DFT results

Task: estimate the r2SCAN result for V on Ag's site at the intrinsic stacking fault on (111) in Ag (Fm-3m) (remark: this method missed its lab check).
Answer: change in fault energy per 1% of sites, estimated for a dilute random solid solution 1.4 mJ/m²

Q: What does r2SCAN give for Co on Ir's site at the intrinsic stacking fault on (111) in Ir (Fm-3m) (remark: this method missed its lab check)?
A: The change in fault energy per 1% of sites, estimated for a dilute random solid solution is -12.3 mJ/m².

Task: estimate the r2SCAN result for Al on Pt's site at the coherent twin boundary on (111) in Pt (Fm-3m) (remark: this method missed its lab check).
Answer: change in fault energy per 1% of sites, estimated for a dilute random solid solution -1.5 mJ/m²

Q: What does r2SCAN (VASP) give for Al-site Se at the (111) ISF in cubic Al (Fm-3m) (remark: this method missed its lab check; a lower structure may be missing)?
A: The change in fault energy per 1% of sites, estimated for a dilute random solid solution is -9.6 mJ/m².

Q: What does r2SCAN give for Ni replacing Ru at the I2 fault, (0001) plane, in hexagonal Ru (P6₃/mmc) (remark: this method missed its lab check)?
A: The change in fault energy per 1% of sites, estimated for a dilute random solid solution is -12.9 mJ/m².

Task: estimate the r2SCAN (VASP) result for Au-site Si at the (111) ISF in cubic Au (Fm-3m) (remark: this method missed its lab check; a lower structure may be missing).
Answer: change in fault energy per 1% of sites, estimated for a dilute random solid solution -4.6 mJ/m²

Q: What does r2SCAN give for Rh substituting for Cu at an extrinsic stacking fault (ESF) on (111) in cubic Cu (Fm-3m) (remark: this method missed its lab check)?
A: The change in fault energy per 1% of sites, estimated for a dilute random solid solution is 2.1 mJ/m².

Q: What does r2SCAN give for Se on Zr's site at the I2 stacking fault on (0001) in Zr (P63/mmc) (remark: this method missed its lab check)?
A: The change in fault energy per 1% of sites, estimated for a dilute random solid solution is -30.3 mJ/m².

Q: What does r2SCAN give for Cd substituting for Rh at the (111) coherent twin boundary in cubic Rh (Fm-3m) (remark: this method missed its lab check)?
A: The change in fault energy per 1% of sites, estimated for a dilute random solid solution is -2.9 mJ/m².

Task: estimate the r2SCAN (VASP) result for Ga-site B at the (111) ISF in cubic GaAs (F-43m) (in the q = 0 charge state) (remark: not checked against measurements; no larger than its uncertainty).
Answer: change in the fault energy per 1% of sites (of the Ga sites, estimated for a dilute random solution) 0.1 mJ/m²

Task: estimate the r2SCAN (VASP) result for In-site Ga at the (111) ISF in cubic InP (F-43m) (in the q = 0 charge state) (remark: not checked against measurements; no larger than its uncertainty).
Answer: change in the fault energy per 1% of sites (of the In sites, estimated for a dilute random solution) 0.2 mJ/m²

Task: estimate the r2SCAN (VASP) result for In substituting for Ga at the (111) coherent twin boundary in cubic GaP (F-43m) (rotation twin, q = 0) (remark: not checked against measurements; no larger than its uncertainty).
Answer: change in the fault energy per 1% of sites (of the Ga sites, estimated for a dilute random solution) -0.2 mJ/m²

Task: estimate the r2SCAN result for Zr replacing Ti at the I2 fault, (0001) plane, in hexagonal Ti (P6₃/mmc) (remark: this method missed its lab check).
Answer: change in fault energy per 1% of sites, estimated for a dilute random solid solution -3.8 mJ/m²

Q: What does r2SCAN give for Pd on Os's site at the I2 stacking fault on (0001) in Os (P63/mmc) (remark: this method missed its lab check; the reference site may not be converged)?
A: The change in fault energy per 1% of sites, estimated for a dilute random solid solution is -26.1 mJ/m².

Task: estimate the r2SCAN (VASP) result for Ga on Al's site at the intrinsic stacking fault on (111) in AlP (F-43m) (charge 0) (remark: not checked against measurements; no larger than its uncertainty).
Answer: change in the fault energy per 1% of sites (of the Al sites, estimated for a dilute random solution) 0.2 mJ/m²